DFT results

CH3NHC on the Si-terminated (111) surface of CoSi2; rev-vdW-DF2; shortest bond from adsorbate C to surface Co: 1.84 Å; shortest bond from adsorbate C to surface Si: 1.86 Å; longest C-N bond length within the adsorbate: 1.46 Å; N-H bond length within the adsorbate: 1.02 Å; C-H bond length within the adsorbate: 1.10 Å
process e⁻ + HOCH2CH2OH → HOCHCH2OH⁻ + H (DEA, gas phase, product anion as loosely associated fragments), parent molecule: ethylene glycol; ωB97M-V//ωB97X-D3(BJ) (remark: not checked against measurements); thermochemical threshold energy at 0 K: 1.34 eV
α-quartz SiO2 (P3_221), silicon–oxygen divacancy, charge +1, spin 1/2, about C1 symmetry, nucleus: Si with 4 O at 1.58 to 1.89 Å, 2.84 Å from the atom with the most spin; r²SCAN on HSE06 geometries (remark: this charge is never the stable one); net spin on the atom (in its Voronoi cell): -0.003 electrons
hydrogen-occupied oxygen vacancy (one H) in a-In-Ga-Zn-O, metal atomic ratio In:Ga:Zn = 1:1:2; HSE06 (remark: a learned potential made the glass; not checked against measurements; leaves out levels buried in the valence band; some of its traps are shallow in r2SCAN, and may ionise in a larger cell); standard deviation over sites of the filled Kohn-Sham defect level (charge -1): 0.34 eV
clean Ru(0001), (ethylcyclopentadienyl)(pyrrolyl)ruthenium adsorbed on a full inhibitor layer of bis(dimethylamino)dimethylsilane (bound by SiMe2(NMe2)2 → SiC6H17N2* + ½ H2; 1.9 per nm²), less one molecule per cell,, in-plane cell area 1.57 nm²; transition-state theory on rev-vdW-DF2//r²SCAN+rVV10 (remark: not checked against measurements; with estimated vibrations); Arrhenius activation energy of molecular desorption (250 °C): 1.33 eV; log10 of the rate constant of molecular desorption in s⁻¹ (150 °C): 2.2; log10 of the rate constant of molecular desorption in s⁻¹ (250 °C): 5.3; log10 of the rate constant of molecular desorption in s⁻¹ (350 °C): 7.3
clean Si(001)-2×1, with its top two layers of Ge, neutral As atom on Si's site, 2.36 nm² cell; HSE06-D3(BJ)//r²SCAN+rVV10 (remark: r2SCAN+rVV10 missed its lab check; the reference has a trapped carrier, so it depends on that one's depth); segregation energy from the ninth atomic layer to the third atomic layer (between the dimer rows) (negative if favourable): -0.21 eV; segregation energy from the ninth atomic layer to the third atomic layer (under a dimer row) (negative if favourable): -0.49 eV; segregation energy from the ninth atomic layer to the fourth atomic layer (between the dimer rows) (negative if favourable): -0.19 eV; segregation energy from the ninth atomic layer to the sixth atomic layer (negative if favourable): -0.16 eV
SrRu2Ge2 (I4/mmm), r2SCAN structure; r²SCAN+SOC + Boltzmann transport with a constant mean free path (remark: not checked against measurements); transverse orbital magnetoresistance Δρ/ρ (averaged over three axes, with field times mean free path at 100 T nm): 1.1 %; transverse orbital magnetoresistance Δρ/ρ (averaged over three axes, with field times mean free path at 1000 T nm): 37 %; longitudinal orbital magnetoresistance Δρ/ρ (averaged over three axes, with field times mean free path at 100 T nm): 0.15 %; longitudinal orbital magnetoresistance Δρ/ρ (averaged over three axes, with field times mean free path at 1000 T nm): 4.8 %
the gas-phase dissociation ReOBr → ReO + Br; PBE0-D3(BJ)//ωB97X-D3(BJ) (remark: not checked against measurements; a ground state's spin is unsure; lacks the spin-orbit correction); bond dissociation energy at 0 K: 4.20 eV
Rh_i in amorphous TaB2, geometry-optimized from the largest cavities, site average; RPBE on r²SCAN geometries (remark: not checked against measurements; a learned potential made the glass); solution energy (against bulk Rh): -0.09 eV
H_i in low-density a-InGaZnO4 (ρ = 4.75 g/cm³), N = 168 atoms, sample 4; HSE06 (relaxed in HSE06) (remark: a learned potential made the glass; the activation energy is too high, to judge by measurements); long-range migration barrier from the deepest site (charge +1): 1.53 eV
alpha-Al2O3 (R-3c), vacancy of O, net spin 1 μB at charge -1 and 0 μB at charge -2; r2SCAN (remark: one charge is never the lowest (negative U); one charge would lose its carrier to a band; from an extrapolated curve; such barriers missed their lab check, and real ones can be far lower); Marcus capture barrier (electron capture at charge -1): 0.35 eV
gas-phase ion-pair formation e⁻ + MgCl(OMe) → Mg(OMe)⁺ + Cl⁻ + e⁻; r²SCAN-D4//ωB97X-D3(BJ) (remark: not checked against measurements); thermochemical threshold energy at 0 K: 8.59 eV
amorphous SiN:H network in which H makes up 20% of the atoms (Si44N62H26 cell), reaction Si-H + HBr → Si-Br + H2 of one molecule with one Si-H bond, r(Si–H) = 1.48 Å, one bond selected for low E_product, attacked Si CN = 1 (H) + 3 (N), leaving H CN = 1 (Si); r²SCAN+rVV10 (remark: the glass is a bond-switching model); zero-point correction to the energy of the molecule beside the bond before it reacts (relative to the free gas and the empty glass): 0.05 eV; zero-point correction to the transition-state energy (relative to the free gas and the empty glass): 0.00 eV; zero-point correction to the reaction energy (from the free gas and the empty glass, with the by-product removed to the gas): -0.10 eV
near-interfacial V_Si center in a SiO2-on-Si(110) stack, 4.7 Å into the Si from interface 1, at a site bonded to 4 Si; HSE06 (remark: one site in one model; shallow levels aren't counted); stable charge with the Fermi level at the VBM of Si: 0.00 e; stable charge with the Fermi level at the CBM of Si: -2 e
a-Si3N4 surface bearing 4.3 NH2 groups and 4.3 NH groups per nm², reaction [C2H3O2]* + Mo(NtBu)2(NMe2)2 → NMe2* + [C2H3O2]Mo(NtBu)2(NMe2) (Mo(NtBu)2(NMe2)2 = bis(tert-butylimido)bis(dimethylamido)molybdenum) at a full inhibitor layer of acetic acid (bound by AcOH + NH2* → C2H3O2* + NH3; 4.3 per nm²), less one molecule per cell,, cell footprint 1.16 nm², gas pressure set to 10 Pa; transition-state theory on rev-vdW-DF2//r²SCAN+rVV10 (remark: not checked against measurements; an unconfirmed saddle; its edge-sharing tetrahedra may be unusually reactive; one patch of a glass that a learned potential made; the slab has a lower form; with estimated vibrations); log10 of the rate constant of the reaction from the adsorbed state in s⁻¹ (250 °C): -14.5
Ir(CH2CHCH2)2 adsorbate on Ir(211); rev-vdW-DF2 (remark: this method missed its lab check); formation energy (against Ir(s), CH4(g) and H2(g)): 3.01 eV
Al vacancy complexed with substitutional O on the N site at the 180° (10-10) domain wall in wurtzite AlN, zigzag inversion domain wall IDB*, charge -2, defect on sites (0.333, 0.667, 0) and (-0.333, 0.333, 0) of the non-polar prototype cell, one defect in every 93 Å² of wall plane, wall held planar throughout its motion; r²SCAN+rVV10 (remark: not checked against measurements; uncorrected for its images' field, which can attract the wall); highest overall climb for the wall to pass the defect (easier direction): 3.759 eV; highest overall climb for the wall to pass the defect (harder direction): 3.980 eV
gas-phase reaction ScCl2(NiPr2) → ScCl2 + NiPr2; a collision-limit estimate on ωB97M(2)//PBE0-D3(BJ) (remark: not checked against measurements); log10 of an upper bound on the high-pressure rate constant in s⁻¹ (200 °C): -23.6; log10 of an upper bound on the high-pressure rate constant in s⁻¹ (300 °C): -16.1; log10 of an upper bound on the high-pressure rate constant in s⁻¹ (400 °C): -10.7
bare Mo(110), surface Mo atom (bonded to 10 Mo, and to 2 C of the adsorbate; level with the adsorbate-free surface's top heavy atom) beside the adsorbed product of the step W(CO)6 → W(CO)5* + CO*, coverage 0.89 per nm²; r²SCAN on r²SCAN+rVV10 geometries (remark: the product may have lower forms); Bader charge of Mo (ground state): 0.37 e; Bader charge of Mo (with the core hole, counting its charge): -0.10 e
first transition state in the aqueous oxidation of the Si-Si bond of Si(OH)3-SiH3 (a cluster model of silicon) by H2O2 with HF, 3 further explicit waters, etchant at 1 mol/L, its parts already together, multistep oxidation; at this point: Si-O forms and H transfer; ωB97M-V/SMD//B3LYP-D4; Si-Si Wiberg bond order (bond to the leaving group): 0.87; intrinsic atomic orbital charge on the central Si: 1.51 e; intrinsic atomic orbital charge on the leaving Si: 0.28 e; Si-O Wiberg bond order (forming bond): 0.33
H–Ge(100)(2×1) with one Ge–H bond per dimer atom, band of the antisymmetric N-C stretch of CH3 bonded to N (mixed with the skeletal bend at Ge bonded to three Ge and N; rock of CH3 bonded to N; one mode per cell) at the reacting site after the step Ge-H* + SiMe3(NMe2) → Ge-NMe2* + SiHMe3, 1.3 nm² per periodic cell; r²SCAN+rVV10 (remark: the product may have lower forms); mean length of the stretching bonds: 1.453 Å; Cartesian force constant between the bond's two atoms (along the bond): 20.1 eV/Å²; share of the named motion in the band: 54 %
La,F-codoped monoclinic HfO2 (P21/c) with La on 6.25% of cation sites and F on 3.12% of anion sites, no applied stress, one SQS realization with cell contents Hf30La2O62F2; r2SCAN (remark: not checked against measurements); energy relative to the polar Pca21 phase: -41.6 meV per formula unit
hydroxylated (-111) face of monoclinic-phase HfO2 bearing 2.3 terminal and 2.3 bridging OH groups per square nanometer, surface Hf atom (bonded to 6 O, and to O of the adsorbate; 1.5 Å below the adsorbate-free surface's top heavy atom) beside intact adsorbed AlMe2(OiPr), adsorbed at a surface density of 0.76 × 10¹⁴ per cm²; HSE06 ΔSCF on r²SCAN+rVV10 geometries (remark: its lab check passed, but had no case like this; its calibration, in a metal, may not carry over; less sure for a transition metal in a compound); core-level Hf 4f7/2 binding energy (from the vacuum level of the adsorbate-free surface, calibrated to one measured line): 21.46 eV
Te adatom on free-standing monolayer 2H-WTe2; dielectric-dependent range-separated hybrid r²SCAN (remark: a charge is only barely stable); most stable charge with Fermi level in mid gap: 0.00 e; highest stable charge: 0.00 e; lowest stable charge: -1 e
sphalerite-type GaN with Ca and Ti occupying 12.5% and 12.5% of the cation sublattice, respectively, no applied stress, one SQS realization with cell contents Ga36Ca6Ti6N48; LDA (remark: not checked against measurements); lattice constant a: 4.552 Å
the reaction CH2CHC* + O* → CHCHC* + OH* on Co(0001); r²SCAN+rVV10//rev-vdW-DF2 (remark: not checked against measurements); reaction energy (each species adsorbed separately): 0.22 eV
4H-SiC, interstitial F atom adjacent to Cl on the C site, 4H polytype, charge +2, on the C site with 4 Si at 1.89 Å, atom: Cl with 4 Si at 2.13 to 2.51 Å and 1 F at 2.25 Å, part of the defect; r2SCAN; Bader charge of Cl (ground state): -0.89 e
polar dissociation of an isolated Hf(SiCl3)Cl3 molecule to HfCl3⁺ and SiCl3⁻ by electron impact; PBE0-D3(BJ)//ωB97X-D3(BJ) (remark: not checked against measurements); thermochemical threshold energy at 0 K: 7.68 eV
self-trapped hole center in the peroxide configuration (q = +2) in amorphous In-Ga-Zn oxide (1:4:1 cation ratio), on atoms no more than a few Å from an O site at the VB top that originally had 1.82 Å Ga–O, 2.00 Å Zn–O and 2.12 Å In–O bonds; HSE06 (relaxed in HSE06) (remark: a learned potential made the glass; not checked against measurements, and a related check on crystals missed; one site in one model); effective correlation energy U: -0.03 eV
polar orthorhombic (Pca21) ZrO2 with Y on 3.12% of the cation sites, Ga on 3.12% of the cation sites and compensating vacancies on 1.56% of the O sites, stress-free, one quasi-random Zr30YGaO63 cell, uniform polarization reversal with oxygen crossing the cation planes, through Pbcm; PBEsol (remark: not checked against measurements); switching barrier: 121.9 meV per formula unit; energy of the reversed state relative to the start, with the dopants left in place: 2.6 meV per formula unit; spontaneous polarization (half the charge switched along c): 67.5 μC/cm²
bare TiN(100) surface, butylsilane adsorbed, in-plane cell area 1.16 nm²; optB88-vdW//r²SCAN+rVV10 (remark: not checked against measurements); molecular adsorption energy (negative if bound): -1.00 eV
a-TiO2 with an OH site density of 4.1 sites/nm², HfCl4 adsorbed on a full inhibitor layer of butylphosphonic acid (bound by BuPO3H2 + OH* → PC4H10O3* + H2O; 3.4 per nm²), less one molecule per cell,, cell footprint 1.46 nm², gas pressure set to 10 Pa; transition-state theory on optB88-vdW//r²SCAN+rVV10 (remark: not checked against measurements; a better pose may have been missed; one patch of a glass that a learned potential made; the reference layer relaxed to a lower form; with estimated vibrations); log10 of the equilibrium fractional coverage by the intact molecule, ignoring reactions (250 °C): -0.2